{"formula": "HfSn2S2Te3Se", "sg": "Cm", "xc": "rev-vdW-DF2", "density [g/cm^3]": 6.064, "mean distance to the closest neighbouring atom [Å]": 2.659, "lattice constant a [Å]": 14.03, "length of lattice vector b [Å]": 3.791, "unit cell dimension c [Å]": 9.995, "angle between the a and c axes of the conventional cell [deg]": 104.1}
{"formula": "hexagonal MgScNi", "sg": "P-62m", "xc": "MACE-MPA-0 (machine-learned potential)", "mean atomic volume [Å3/atom]": 17.9}
{"formula": "Cs4RuO4", "sg": "I4/m", "xc": "r2SCAN+D3(BJ)-ATM", "remark": "not the ground state", "net magnetic moment μ [μ_B/atom]": 0.22}
{"formula": "tetragonal Ba2SrMg (110)", "sg": "P4mm", "case": "9.0-Å-thick slab", "xc": "DFT-HSE06", "WF [eV]": 2.43}
{"formula": "monoclinic tantalum triselenide", "sg": "P21/m", "case": "2D sheet, N = 2 layers", "xc": "rev-vdW-DF2", "WF [eV]": 5.16}
{"formula": "CaHfIrGa", "sg": "F-43m", "xc": "r2SCAN+SOC", "hole effective mass mh* harmonically averaged over directions [mₑ]": 0.511}
{"formula": "monoclinic CoCu2Al", "sg": "C2/m", "xc": "DFT-r2SCAN", "formation enthalpy [eV per atom]": -0.10}
{"formula": "monoclinic In2Al6AsPSb6", "sg": "Cm", "xc": "SCAN+rVV10", "calculated energy band gap [eV]": 0.38}
{"formula": "tetragonal CuAl2AsSe2 (100)", "sg": "I-4m2", "case": "7.9-Å-thick slab", "xc": "DFT-PBEsol", "calculated energy band gap [eV]": 0.00}
{"formula": "monoclinic Sb3As5Te6", "sg": "Pm", "xc": "revTPSS", "remark": "doubtful: it includes the strain energy of another functional's geometry", "formation enthalpy [eV per atom]": -0.01}
{"formula": "Ni5Sn", "sg": "R32", "case": "neutral Ni vacancy (next to 9 Ni and 3 Sn), 24-atom cell", "xc": "DFT-r2SCAN", "density of states N(E) averaged over approximately EF ± 0.4 eV [states/eV per atom]": 1.087, "DOS spin polarization near EF [%]": -48.54, "max. atomic spin moment ms [Bohr magnetons]": 0.551}
{"formula": "tetragonal FePd2Cu (100)", "sg": "I4/mmm", "case": "9.7-Å-thick slab", "xc": "HISS", "remark": "doubtful: it includes the strain energy of another functional's geometry", "surface energy [J m⁻²]": 1.06}
{"formula": "BC8 silicon", "case": "substitutional Mo dopant, 1 out of 64", "xc": "mBEEF", "calculated E_LUMO − E_HOMO [eV]": 0.042}
{"formula": "ZrTaS2Te2", "sg": "P3m1", "case": "V substituting for Ta, 1 in 4", "xc": "optB88-vdW", "remark": "doubtful: it includes the strain energy of another functional's geometry", "substitution energy [eV]": -0.34}
{"formula": "monoclinic Ag2CdSiSeTe3", "sg": "Cm", "xc": "PET-OMat-S+D3(BJ) (machine-learned potential)", "mean atomic volume [Å3/atom]": 29.2}
{"formula": "trigonal BaCa3Al8", "sg": "P3m1", "case": "substitutional Hf impurity at the Ca site (next to 12 Al, 3 Ba and 1 Ca), 1 out of 9", "xc": "DFT-r2SCAN", "density of states N(E) averaged over approximately EF ± 0.4 eV [states/eV per atom]": 0.462}
{"formula": "B11 TiAg", "sg": "P4/nmm", "case": "In substituting for Ag, 1 in 16", "xc": "DFT-r2SCAN", "density of states N(E) averaged over approximately EF ± 0.4 eV [states/eV per atom]": 0.561}
{"formula": "rhombohedral Sc2AuAl3", "sg": "R-3m", "case": "substitutional Ag impurity at the Au site, 1 out of 8", "xc": "r2SCAN+SOC", "substitution energy [eV]": 1.18}
{"formula": "hexagonal UCuGe", "sg": "P-6m2", "xc": "DFT (LDA)", "mean atomic volume [Å3/atom]": 17.8}
{"formula": "tetragonal Cs4Rb4Te3Se", "sg": "I4mm", "xc": "DFT-r2SCAN", "density [g/cm^3]": 3.448, "mean distance to the closest neighbouring atom [Å]": 3.646, "lattice constant a [Å]": 8.631, "unit cell dimension c [Å]": 17.26, "average distance from Te to its 8 nearest neighbors [Å]": 3.775, "average distance from Se to its 8 nearest neighbors [Å]": 3.635}
{"formula": "trigonal CdZn2S3", "sg": "P31m", "xc": "DFT-PBEsol", "mean atomic volume [Å3/atom]": 20.9}
{"formula": "rhombohedral Sc2AsSb (11-20)", "sg": "R-3m", "case": "7.9-Å-thick slab", "xc": "PET-OMat-S (machine-learned potential)", "surface energy [J m⁻²]": 1.08}
{"formula": "trigonal Fe5Sn (10-10)", "sg": "P-3m1", "case": "10.6-Å-thick slab", "xc": "DFT-HSE06", "net magnetic moment μ [μ_B/atom]": 2.43}
{"formula": "rhombohedral Li2OsCl6", "sg": "R-3", "xc": "r2SCAN+rVV10", "density of states N(E) averaged over approximately EF ± 0.4 eV [states/eV per atom]": 0.347, "DOS spin polarization near EF [%]": -99.35, "max. atomic spin moment ms [Bohr magnetons]": 1.312}
{"formula": "tetragonal Ba4NaAgLi2Te4F4", "sg": "I-42m", "xc": "DFT-HSE06", "calculated energy band gap [eV]": 3.33}
{"formula": "beta1-potassium hexafluorouranate(IV)", "case": "(10-10) facet, 11.3-Å-thick slab", "xc": "DFT-PBEsol", "max. atomic spin moment ms [Bohr magnetons]": 1.654}
{"formula": "trigonal Ba3Mg2Cu2Sb4", "sg": "P-3m1", "case": "neutral Sb vacancy (4-fold site), 44-site supercell", "xc": "DFT-r2SCAN", "mean outward relaxation of the nearest neighbours around the defect [Å]": -0.049, "maximum change in position of a host atom [Å]": 0.105}
{"formula": "triclinic Y2CoS2Te2O14", "sg": "P-1", "case": "substitutional Lu impurity at the Y site, 1 out of 4", "xc": "r2SCAN+rVV10", "remark": "doubtful: it includes the strain energy of another functional's geometry", "substitution energy [eV]": 0.32}
{"formula": "LaYZn2In2", "sg": "P-3m1", "case": "(11-20) surface, 9.3 Å film", "xc": "DFT-r2SCAN", "mean distance to the closest neighbouring atom [Å]": 2.843, "slab thickness between the outermost nuclei [Å]": 7.268, "separation of the closest pair of atoms [Å]": 2.694}
{"formula": "L12 FePd3", "sg": "Pm-3m", "case": "Mo substituting for Fe, 1 in 8", "xc": "r2SCAN+rVV10", "density of states N(E) averaged over approximately EF ± 0.4 eV [states/eV per atom]": 0.701, "DOS spin polarization near EF [%]": -39.53, "max. atomic spin moment ms [Bohr magnetons]": 3.638}
{"formula": "rhombohedral PdNiCu2 (11-20)", "sg": "R-3m", "case": "6.5-Å-thick slab", "xc": "HSEsol", "net magnetic moment μ [μ_B/atom]": 0.24}
{"formula": "trigonal Sr3Ti2SnO9", "sg": "P-3m1", "case": "neutral Ti-on-Sr antisite (site 1 of 2), supercell size: 30 atoms, reference: pure elements", "xc": "DFT-PBEsol", "remark": "doubtful: the cell's symmetry or starting geometry may have kept it from a lower structure", "E_form [eV]": 4.59}